Calculated properties

## tetragonal MgLi4P2 [P4_2/mnm, No. 136]
DFT (r2SCAN) results
lowest zone-center optical phonon frequency (negative if imaginary): -57.71 cm^-1

## trigonal ZrVSe2Te2 [P3m1, No. 156]
vdW-DF2 results
magnetic moment per atom: 0.20 Bohr magnetons per atom

## trigonal NaSrLaBr6 [P3, No. 143]
hybrid DFT (HSE06) results
bulk modulus: 31 GPa

## trigonal Ca3Mg2Cu2As4 [P-3m1, No. 164]
PET-OMat-S (machine-learned potential) results
remark: without LO-TO splitting
highest Γ-point phonon frequency: 293 cm^-1

## orthorhombic CsRb2MgBr5 [Immm, No. 71], (100) in-plane biaxial strain of +1.5%
DFT (r2SCAN) results
mean atomic volume: 38.2 A^3/atom

## trigonal LaH2I [P-3m1, No. 164], under +3.6% shear between [11-20] and [0001]
rVV10 results
lowest zone-center optical phonon frequency (negative if imaginary): 31.89 cm^-1

## Si2S3O [C2]
DFT (PBEsol) results
calculated band gap Eg: 3.22 eV

## triclinic ordered Si0.25Ge0.75O2 [P1, No. 1]
DFT (r2SCAN) results
relative permittivity εr (electronic contribution, averaged over directions): 2.476
zero-frequency electronic refractive index (directional average): 1.574

## monoclinic Zn3Al [C2/m, No. 12], (010) in-plane biaxial strain of +2%
DFT (r2SCAN) results
remark: doubtful: the k-mesh, or the interpolation on it, may be too coarse
b lattice parameter: 2.834 angstrom
volumetric mass density: 6.144 g/cc
maximum first-shell bond length around zinc: 2.834 angstrom
perpendicular strain ε⊥ along the (010) normal: -2.842 %

## trigonal Cs2ThBr6 [P-3m1, No. 164]
DFT (r2SCAN) results
volumetric mass density: 4.549 g/cc
mean nearest-neighbour (NN) spacing: 3.082 angstrom
unit-cell parameter a: 7.990 angstrom
cell length c: 6.452 angstrom
mean nearest-neighbour distance of Br: 2.841 angstrom

## LaCoZn [P-6m2], on the lattice of LaIrZn
DFT (PBEsol) results
magnetic moment per atom: 0.00 Bohr magnetons per atom

## tetragonal Fr2MoOI5 [I4mm, No. 107]
DFT (r2SCAN) results
remark: not the ground state
highest spin magnetic moment among all atomic sites: 0.463 μB

## Pb3STeSe [Cmcm]
TASK results
electron effective mass m*: 0.21 m_e

## tetragonal RbCo2P2 [I4/mmm, No. 139], cell parameters taken from CsCo2P2
DFT (PBEsol) results
remark: without LO-TO splitting
highest Γ-point phonon frequency: 393 cm^-1

## triclinic ordered MnAs1.5P2.5 [P1, No. 1]
HISS results
calculated band gap Eg: 1.71 eV

## rhombohedral LiNi2IO6 [R3, No. 146]
hybrid DFT (HSE06) results
calculated band gap Eg: 3.76 eV